Formula & Space group & Case & Method & Remark & Result \\
\hline
transition structure for formation of Sn(CH$_{3}$)$_{2}$Cl$_{2}$ and Al(CH$_{3}$)$_{2}$Cl via gas-phase ligand exchange of Sn(CH$_{3}$)Cl$_{3}$ with Al(CH$_{3}$)$_{3}$ & - & S = 0 pathway & ωB97X-D3(BJ) & - & incipient Al–Cl bond distance 2.25 Å; Mayer bond order (MBO) of the Al–Cl bond being formed 0.68 \\
OsAl & Pm$\bar{3}$m & random substitution of aluminum by osmium, defect site fraction 6.1/100 overall, 12% on Al sites, spin-polarized with FM initial guess & PBEsol & relaxed without spin & RMS atomic displacement from lattice sites 0.08 Å; greatest principal strain in any simulation cell with respect to the perfect crystal of equal volume, uncertain by ≤2 points 0.6 % \\
reaction Rh(cod)(Cp)* → Rh(Cp)* + cod* on Rh(111) precovered with 7.6 O per nm² & - & 1.57 nm² cell, cod: 1,5-cyclooctadiene & harmonic transition-state theory on rev-vdW-DF2 & this method missed its lab check on clean surfaces' barriers; the layer rearranges into a higher form than its reference, and a lower one may exist; the layer has a lower arrangement that the search missed; the saddle has no imaginary mode on a rigid slab; the search may have missed a lower arrangement of the layer; DFT didn't follow the whole path; may be too fast, as any rise to the separated fragments isn't counted & log10(k$_{f}$/s⁻¹) at 200 °C -8.8; log10(k$_{f}$/s⁻¹) at 300 °C -5.1; log10(k$_{f}$/s⁻¹) at 400 °C -2.6 \\
monoclinic ZrO$_{2}$ & - & Mg$_\text{Zr}$–Y$_\text{Zr}$ complex, charge 0, spin 1/2, about C1 symmetry, nucleus: Zr with 7 O at 2.11 to 2.28 Å, 3.12 Å from the atom with the most spin & DD-PBE0 on HSE06 geometries & the isotropic part lacks core polarization & axial hyperfine parameter b of ⁹¹Zr (defined by A∥ = a + 2b) -0.50 MHz \\
alpha-Al$_{2}$O$_{3}$ & R$\bar{3}$c & Ag$_\text{Al}$ center, charge -1, spin 1/2, about C1 symmetry, nucleus: O with 3 Al at 1.79 to 1.91 Å and 1 Ag at 2.08 Å, 2.08 Å from the atom with the most spin & HSE06 & - & ¹⁷O isotropic hyperfine coupling constant -20.9 MHz; uniaxial hyperfine constant b of the oxygen-17 nucleus (A∥ = a + 2b) -11.4 MHz; nuclear quadrupole coupling constant of ¹⁷O 1.88 MHz; asymmetry of the EFG tensor 0.76; Voronoi spin population of the atom 0.059 electrons; local s-channel spin population (PAW-sphere projection) 0.003 electrons \\
one Se atom on free-standing graphene with a trivacancy & - & - & RPBE-D3(0) on r2SCAN+rVV10 geometries & r2SCAN+rVV10 missed the one such barrier measured; bonds of the sheet break open; partly strain, at r2SCAN+rVV10's lattice constant & TS energy for crossing the sheet (free-atom reference) -3.08 eV \\
monoclinic Ga$_{2}$O$_{3}$ & - & F$_\text{O}$–Zn$_\text{Ga}$ complex, charge +1, spin 1/2, on the Ga site with 4 O at a mean 1.84 Å and the O site with 3 Ga at a mean 1.91 Å, about C1 symmetry, nucleus: Ga with 6 O at 1.92 to 2.07 Å, 2.03 Å from the atom with the most spin & PBEsol on HSE06 geometries & the isotropic part lacks core polarization & ⁶⁹Ga isotropic hyperfine coupling -41.5 MHz; axial hyperfine coupling constant b of ⁶⁹Ga (with A∥ = a + 2b) -0.11 MHz \\
α-AlF$_{3}$(11$\bar{2}$0) slab & - & ligand transfer F* + AlCl(CH3)2 → CH3* + AlFCl(CH3), which hands CH3 to a top Al atom (originally bonded to 5 F), 1.39 nm² slab cell & HSE06-D3(BJ)//r2SCAN+rVV10 & r2SCAN+rVV10 missed its lab check on barriers; a higher saddle may lie on the way; a lower path may exist; a more strongly bound state lies off this path & highest overall barrier between any state and a later state, with the desorption step counted 2.23 eV \\
low-cristobalite SiO$_{2}$(101) (single-silanol coverage: 4.9 nm⁻²) & - & band of the O-H stretch of hydrogen-bonded OH bonded to Si (one mode per cell) at the reacting site after the step Hf-O-H* + Ti(OMe)4 → Hf-O-Ti(OMe)3* + MeOH (earlier: HfCl4 binds at O-H and loses Cl as HCl, then H2O replaces the grafted group's Cl with OH, releasing HCl (three times)), 1.6 nm² per periodic cell & PBEsol & not checked against measurements; the product may have lower forms; rough, from few k-points & IR intensity per cell summed over both in-plane directions 2400 km/mol \\
layered hexagonal Al$_{0.75}$Sc$_{0.25}$N (flatness imposed) with an As content of 4.17% on the anion sublattice & - & stress-free, Al$_{36}$Sc$_{12}$N$_{46}$As$_{2}$ SQS supercell, one configuration & r2SCAN+rVV10 & - & V/N$_{cation}$ 22.09 Å^3; axial ratio c/a 1.273 \\
abstraction Ga(CH$_{3}$)$_{3}$(g) + NH$_{2}$(g) → Ga(CH$_{2}$)(CH$_{3}$)$_{2}$(g) + NH$_{3}$(g) & - & - & r2SCAN-D4//ωB97X-D3(BJ) & the same calculation in ωB97M-V missed its lab check on activation energies & activation enthalpy at 298 K relative to the separated reactants on the doublet surface -8.5 kJ mol⁻¹ \\
CH$_{3}$CNCH$_{3}$ on the Al-terminated (100) surface of NiAl & - & - & rev-vdW-DF2 & - & sum of net atomic Bader charges over the adsorbate -2.13 e; work function shift on adsorption at 1 adsorbate per 1.0 nm² -0.35 eV; highest harmonic wavenumber of the adsorbate 2984 cm-1 \\
the gas-phase protolysis RhCl(PF3)2 + CH3CH(CH3)OH → Rh(CH3CH(CH3)O)(PF3)2 + HCl & - & - & r2SCAN-D4//ωB97X-D3(BJ) & the same calculation in ωB97M-V missed its lab check on transition metals' reaction enthalpies & ΔH$_{rxn}$ at 298 K 65.6 kJ mol⁻¹ \\
dissociation step *Al(CH$_{3}$)F → *AlF + *CH$_{3}$ on the (110) facet of RuAl terminated by both Al and Ru & - & - & RPBE//rev-vdW-DF2 & no saddle, as the path falls straight to the products & barrier along the proposed path, relative to the adsorbed reactant 0.03 eV \\
cubic AlSb & - & Pt$_\text{i}$ center & DD-RSH-CAM & a lower state may be missing; spin-orbit coupling matters here, and is left out; may be too deep; less sure for a partly filled d or f shell; a charge may not be stable; this method missed its lab check & (2−/0) CTL above the VBM 1.55 eV; (2−/0) CTL below the CBM 0.24 eV \\
NiHCl* + H* → NiCl* + H$_{2}$* step on the (111) surface of Ni & - & - & RPBE//rev-vdW-DF2 & - & activation barrier from reactants adsorbed at infinite separation 1.04 eV \\
β-Si$_{3}$N$_{4}$(0001) surface with 6.0 NH$_{2}$/nm² and 6.0 NH/nm² & - & reaction N-H* + Sn(iPr)(NMe2)3 → N-Sn(iPr)(NMe2)2* + HNMe2 (first ligand exchange), A$_{cell}$ = 1.50 nm² & transition-state theory on rev-vdW-DF2//r2SCAN+rVV10 & r2SCAN+rVV10 missed its lab check on barriers & log10(k$_{f}$/s⁻¹) at 100 °C starting from the adsorbed pre-reaction complex -1.1; log10(k$_{f}$/s⁻¹) at 200 °C starting from the adsorbed pre-reaction complex 1.8; log10(k$_{f}$/s⁻¹) at 300 °C starting from the adsorbed pre-reaction complex 3.7; log10(k$_{f}$/s⁻¹) at 400 °C starting from the adsorbed pre-reaction complex 5.0 \\
an O vacancy near the interface of amorphous Al2O3 on β-Ga2O3(-201) & - & 1.0 Å into the amorphous Al2O3 from interface 2 & TASK & one site in one model; one charge is only metastable; a lower structure may be missing; the same calculation in HSE06 missed its lab check & Fermi-level position of the +2/+1 charge-state crossover above the β-Ga$_{2}$O$_{3}$ VBM 4.42 eV \\
SiH$_{2}$CH$_{3}$ on the Co/Si-terminated (100) surface of CoSi at an initial Cl coverage of 8.5 atoms nm⁻² & - & slab cell with a surface area of 1.17 nm² & optB88-vdW//rev-vdW-DF2 & the same calculation in rev-vdW-DF2 missed its lab check on clean surfaces; the surface itself rearranges; the layer rearranges into a higher form than its reference, and a lower one may exist & formation energy referenced to gas-phase CH$_{4}$, SiH$_{4}$ and H$_{2}$ 0.51 eV; weakening of adsorption relative to the clean surface (positive if weaker) 1.37 eV \\
Ru_Si in Ti$_{5}$Si$_{3}$(0001) (top surface layer, Si/Ti-terminated) & - & - & r2SCAN+rVV10 on rescaled rev-vdW-DF2 geometries & the same calculation in rev-vdW-DF2 missed its lab check on pure metals; the slab may have a lower magnetic state & ΔE$_{sub}$ (Ru from Ru(s), Si to Si(s)) 1.34 eV \\
outward migration of phosphorus at the Co/Si-terminated (110) surface of CoSi$_{2}$ & - & from the preferred subsurface site in the top 2.15 Å to the preferred adsorption site, at 1.2 P atoms per nm² & rev-vdW-DF2 & not checked against measurements; the saddle leads to a state with a displaced host atom; not the effective barrier, as the route passes a lower minimum that would trap the atom & transition-state energy relative to the initial state, excluding zero-point energy 0.08 eV \\
wurtzite AlN with Zn on 16.7% of the cation sites and Zr on 16.7% of the cation sites & - & (0001) film at +1% biaxial strain, one quasi-random Al32Zn8Zr8N48 cell, lowest unconstrained path found for polarization reversal in 48 formula units & LDA & not checked against measurements & polarization reversal barrier 63.7 meV per formula unit \\
gas-phase dissociation VH(OEt)3⁻ → V(OEt)3 + H⁻ & - & - & ωB97M-V//ωB97X-D3(BJ) & not checked against measurements & D(0 K) 3.00 eV \\
a Si vacancy with added 3 H near the interface of SiO2 on 4H-SiC(11-20) & - & 2.3 Å into the 4H-SiC from interface 1 & HISS & one site in one model; one charge is only metastable; the same calculation in HSE06 missed its lab check & E$_{t}$ − E$_{v}$ (+1/0), 4H-SiC -0.08 eV \\
aqueous cleavage of the Ga-O bond of Ga(OH)2(H2O)-OZn(OH)(H2O)2 (a cluster model of an oxide of In, Ga, Zn or Sn, such as IGZO or ITO) by water & - & microsolvated by 3 additional waters, hydrolysis in pure water & ωB97M-V/SMD//B3LYP-D4 & this method missed its lab check; includes the metal's uptake of water; the metal may hold too few waters; forms with a further bridge, which can be much lower, were left out & electronic activation energy ΔE‡ for breaking the Ga–O bond, referenced to infinitely separated reactants -20.0 kJ mol⁻¹ \\
amorphous gallium-zinc oxide (1:2 Ga:Zn) & - & O atom (bonded to 1 Ga and 2 Zn; 3.45 Å from the defect) at interstitial H (charge -1; as H on metal; nearest metals Zn at 1.6 Å, Zn at 1.7 Å, Zn at 2.0 Å, Zn at 2.7 Å and Zn at 3.4 Å) & r2SCAN & such values missed their lab check; a learned potential made the glass; usually not the lowest form at this charge & electric quadrupole coupling constant C_Q of the O-17 nucleus 4.52 MHz; asymmetry η$_{Q}$ of the quadrupole coupling tensor 0.70 \\
zinc-blende InP & F-43m & Mn on In's site, charge -1, spin 5/2, about Td symmetry, nucleus: P with 4 In at 2.55 to 2.57 Å, 4.89 Å from the atom with the most spin, mean of 12 alike & PBEsol on HSE06 geometries & the isotropic part lacks core polarization; in a test radical the isotropic part was over 25% off the all-electron value & isotropic component of the phosphorus-31 hyperfine tensor 0.89 MHz; ³¹P anisotropic hyperfine coupling constant b (A∥ = a + 2b) 0.25 MHz \\
the reaction AlH(N(CH3)3)* → Al(N(CH3)3)* + H* on Al-terminated D023-ZrAl3(110) & - & - & harmonic transition-state theory on RPBE//rev-vdW-DF2 & - & log10(k$_{f}$/s⁻¹) at 200 °C 9.5; log10(k$_{f}$/s⁻¹) at 300 °C 10.1; log10(k$_{f}$/s⁻¹) at 400 °C 10.5; log10 of the reverse rate coefficient in s⁻¹ per surface site at 300 °C, for unit coverages of the reacting species 9.0 \\
Ga vacancy with added H near the interface of Si$_{3}$N$_{4}$ on the polar faces of Al$_{0.25}$Ga$_{0.75}$N & - & in Al$_{0.25}$Ga$_{0.75}$N, 3.2 Å from the metal-polar Al$_{0.25}$Ga$_{0.75}$N(0001)/Si$_{3}$N$_{4}$ interface (no. 1) & HSE06 & one site in one model; the defect moves or rebonds away from this site; includes a wider rearrangement of the stack; not checked against measurements & binding energy of H relative to a free H atom (positive if bound), charge state +4 before and after binding 4.65 eV; binding energy of H relative to a free H atom (positive if bound), charge state +3 before and after binding 4.01 eV; binding energy of H relative to a free H atom (positive if bound), charge state +2 before and after binding 4.56 eV; binding energy with respect to free atomic hydrogen (positive if favorable) for a Fermi level at the Al$_{0.25}$Ga$_{0.75}$N valence band edge 4.65 eV \\
parallel bilayer of CdI2-type ZnCl2 on HfS2 sliding from AbC AbC to AbC BcA stacking & - & stacking notation starts at the bottom, capitals mark anions, common in-plane lattice imposed on the layers & rev-vdW-DF2 & not checked against measurements & a-axis lattice constant 3.591 Å; change in the vacuum-to-vacuum electric potential difference, top minus bottom -29.5 mV; switchable 2D polarization (half the absolute change in out-of-plane dipole moment per unit area) 0.131 pC/m; maximum interlayer shear stress for sliding out of AbC AbC stacking 315 MPa \\
hexagonal BN & - & C$_\text{B}$–V$_\text{N}$ complex, at the measured lattice, charge +1, Cs symmetry, atom: the defect's C, with 2 N as neighbours & r2SCAN & - & single-atom spring constant k$_{max}$ along the stiffest direction with all other atoms clamped 62.9 eV/Å²; middle eigenvalue of the on-site force-constant matrix with all other atoms held fixed 32.4 eV/Å²; smallest eigenvalue of the on-site force-constant matrix with all other atoms held fixed 4.74 eV/Å² \\
unsaturated bond on a Ga atom bonded to three N atoms, close to the interface of SiO$_{2}$ on GaN(1$\bar{1}$00) & - & 0.7 Å into the GaN from interface 2, total charge 0, reaction: Ga• + H2O → Ga-OH + H & r2SCAN & one path at one site in one model; a doubtful saddle; no saddle lies above both ends; not checked against measurements & barrier height for the reverse reaction 0.00 eV \\